Computed values

| Formula | Symmetry | Theory | Remark | Energy of mixing from In5GaSe6 and Al5GaSe6 in the Cm structure [meV/atom] |
|---|---|---|---|---|
| Al4InGaSe6 | Cm | DFT (LDA) | doubtful: it includes the strain energy of another functional's geometry | -3.307 |